Calculated properties

formula  symmetry  system  method  remark  surface energy [J/m2]  experimental value
Fe<sub>2</sub>Ni<sub>3</sub>  No. 71  (001) surface plane, film 6.3 angstroms in thickness  PET-OMat-S (machine-learned potential)  -  2.45  -
Zr2GaBi  Amm2  (010) surface, 5.9 Å film  GGA-PBEsol  -  1.65  -
AuPtSn<sub>8</sub>  No. 21  (010) surface plane, film 11.8 angstroms in thickness  r²SCAN  -  0.40  -
scotlandite (O<sub>3</sub>PbS)  -  (010) surface plane, film 8.0 angstroms in thickness  r²SCAN  -  0.49  -
Nb<sub>2</sub>Se<sub>3</sub>  No. 11  (010) surface plane, film 6.9 angstroms in thickness  DFT-LDA  doubtful: it includes the strain energy of another functional's geometry  1.10  -
CMoTi  No. 119  (100) surface plane, film 4.2 angstroms in thickness  GGA-PBEsol  -  2.29  -
CoFe  No. 187  (11-20) surface plane, film 6.2 angstroms in thickness  GGA-PBE  not the ground state  2.06  -
cerussite (PbCO3)  Pnma  (001) surface, 17.1 Å film  PET-MAD-S 1.6 (machine-learned potential)  -  0.34  -
Ni<sub>2</sub>Pt  No. 71  (001) surface plane, film 3.9 angstroms in thickness  GGA-PBEsol  -  2.36  -
ordered Sc<sub>0.5</sub>In<sub>0.5</sub>N  No. 123  (110) surface plane, film 6.8 angstroms in thickness  GGA-PBEsol  -  1.06  -
NiSi<sub>2</sub>  No. 225  (111) surface plane, film 15.7 angstroms in thickness  LDA (VWN)  doubtful: it includes the strain energy of another functional's geometry  1.31  -
ordered AlP<sub>0.5</sub>Sb<sub>0.5</sub>  No. 160  (11-20) surface plane, film 4.1 angstroms in thickness  GGA-PBE  -  0.46  -
La<sub>3</sub>LuO<sub>6</sub>  No. 156  (11-20) surface plane, film 7.7 angstroms in thickness  MACE-MPA-0 (machine-learned potential)  -  0.94  -
fcc Ag  -  (111) surface plane, film 9.4 angstroms in thickness  GGA-PBE  doubtful: it includes the strain energy of another functional's geometry  0.74  Ag (Fm-3m): mean surface energy = 1.14 J/m²
ordered Si<sub>1.5</sub>Ge<sub>0.5</sub>C  No. 119  (100) surface plane, film 4.9 angstroms in thickness  revPBE+D3(BJ)  doubtful: it includes the strain energy of another functional's geometry  1.91  -
AgAl  No. 166  (11-20) surface plane, film 7.3 angstroms in thickness  PET-OMat-S (machine-learned potential)  -  0.82  -
chalcopyrite As<sub>2</sub>CdGe  -  (110) surface plane, film 6.3 angstroms in thickness  MACE-MPA-0 (machine-learned potential)  -  0.46  -
TiPdSi2  P21/m  (010) surface, 3.5 Å film  BLYP  doubtful: it includes the strain energy of another functional's geometry  0.85  -
AsBiInSb  No. 160  (11-20) surface plane, film 4.1 angstroms in thickness  GGA-PBEsol  -  0.30  -
rutile-type O<sub>2</sub>Si  -  (100) surface plane, film 4.2 angstroms in thickness  PBEsol+D3(BJ)  doubtful: it includes the strain energy of another functional's geometry  1.65  O2Si (phase not stated): mean surface energy = 0.287 J/m²
hcp Ni  -  (10-10) surface plane, film 4.3 angstroms in thickness  EAM (force field)  -  1.83  Ni (Fm-3m): mean surface energy = 2.28 J/m²
N<sub>3</sub>NbTi<sub>2</sub>  No. 139  (001) surface plane, film 19.2 angstroms in thickness  LDA (VWN)  doubtful: it includes the strain energy of another functional's geometry  1.86  -
ordered Ga<sub>0.5</sub>Al<sub>0.5</sub>BN<sub>2</sub>  No. 8  (010) surface plane, film 7.1 angstroms in thickness  GGA-PBE  doubtful: it includes the strain energy of another functional's geometry  1.06  -
ordered Hf<sub>0.5</sub>Ti<sub>0.5</sub>O<sub>2</sub>  No. 11  (010) surface plane, film 7.7 angstroms in thickness  GGA-PBE  doubtful: it includes the strain energy of another functional's geometry  0.47  -
chalcopyrite AgInS2  I-42d  (110) surface, 4.1 Å film  PET-OMat-S+D3(BJ) (machine-learned potential)  -  0.49  -
AsCo<sub>2</sub>Ga  No. 4  (001) surface plane, film 9.4 angstroms in thickness  SevenNet-l3i5 (machine-learned potential)  -  0.93  -
B2 AgLi  -  (110) surface plane, film 9.0 angstroms in thickness  revPBE  doubtful: it includes the strain energy of another functional's geometry  0.52  -
TiPtSi2  Pmn21  (010) surface, 5.5 Å film  PBE+rVV10L  doubtful: it includes the strain energy of another functional's geometry  1.88  -
antifluorite Ir<sub>2</sub>P  -  (111) surface plane, film 16.1 angstroms in thickness  GGA-PBE  -  1.84  -
Co2PAs  Pmn21  (010) surface, 15.6 Å film  GGA-PBE  doubtful: it includes the strain energy of another functional's geometry  1.63  -
NaCl-type NTh  -  (001) surface plane, film 5.1 angstroms in thickness  MACE-MPA-0 (machine-learned potential)  -  0.83  -
CoFe<sub>3</sub>NiPt  No. 38  (010) surface plane, film 5.6 angstroms in thickness  r²SCAN  doubtful: it includes the strain energy of another functional's geometry  2.40  -